{"formula": "Hf2ON2", "sg": "C2", "xc": "DFT-r2SCAN", "energy of formation [eV per atom]": -2.39}
{"formula": "RbPmMgBr6", "sg": "P-31c", "xc": "r2SCAN+rVV10", "energy of formation [eV per atom]": -1.95}
{"formula": "tetragonal double perovskite Ba2YTaO6", "xc": "DFT-r2SCAN", "energy of formation [eV per atom]": -3.48}
{"formula": "K2AgSnBr6", "sg": "I4/m", "xc": "r2SCAN+rVV10", "energy of formation [eV per atom]": -1.19}
{"formula": "La2Rh4CuSn3", "sg": "P-4m2", "xc": "DFT-r2SCAN", "energy of formation [eV per atom]": -0.69}
{"formula": "Sc2CoNiAl4", "sg": "Amm2", "xc": "DFT-r2SCAN", "energy of formation [eV per atom]": -0.60}
{"formula": "Ta2RuRh", "sg": "C2/m", "xc": "DFT-r2SCAN", "energy of formation [eV per atom]": -0.40}
{"formula": "SbSeCl9", "sg": "P2_1/m", "xc": "r2SCAN+rVV10", "energy of formation [eV per atom]": -0.75}
{"formula": "HfTeS4", "sg": "P2/m", "xc": "r2SCAN+rVV10", "energy of formation [eV per atom]": -0.86}
{"formula": "Sc5ZnSn3", "sg": "P6_3/mcm", "xc": "DFT-r2SCAN", "energy of formation [eV per atom]": -0.69}
{"formula": "AuSbS", "sg": "P2_13", "xc": "DFT-r2SCAN", "energy of formation [eV per atom]": -0.08}
{"formula": "Fe3Co7", "sg": "C2/m", "xc": "DFT-r2SCAN", "energy of formation [eV per atom]": -0.12}
{"formula": "Zr4AsP2", "sg": "Cmcm", "xc": "DFT-r2SCAN", "energy of formation [eV per atom]": -1.29}
{"formula": "ZrFeRhIn", "sg": "F-43m", "xc": "DFT-r2SCAN", "energy of formation [eV per atom]": -0.42}
{"formula": "MgIr2Si2", "sg": "I4/mmm", "xc": "DFT-r2SCAN", "energy of formation [eV per atom]": -0.66}
{"formula": "Eu2CuGe4O12", "sg": "P-1", "xc": "r2SCAN+U", "energy of formation [eV per atom]": -2.17}
{"formula": "Rb3CrNp2S6", "sg": "C2/m", "xc": "r2SCAN+rVV10", "energy of formation [eV per atom]": -1.64}
{"formula": "Mn2Pt9Ag", "sg": "P4/mmm", "xc": "DFT-r2SCAN", "energy of formation [eV per atom]": -0.34}
{"formula": "MgAu2Zn4", "sg": "P4_2/mnm", "xc": "DFT-r2SCAN", "energy of formation [eV per atom]": -0.26}
{"formula": "Ba2Pd4SnGe3", "sg": "P-4m2", "xc": "DFT-r2SCAN", "energy of formation [eV per atom]": -0.68}
{"formula": "MnCu2Au5", "sg": "Pbam", "xc": "DFT-r2SCAN", "energy of formation [eV per atom]": -0.11}
{"formula": "Sr3Rh2Ga4", "sg": "C2/m", "xc": "DFT-r2SCAN", "energy of formation [eV per atom]": -0.60}
{"formula": "Sc4AsSeS2", "sg": "P2/m", "xc": "DFT-r2SCAN", "energy of formation [eV per atom]": -1.93}
{"formula": "PbCu3TeO7", "sg": "Pnma", "xc": "r2SCAN+U", "energy of formation [eV per atom]": -1.05}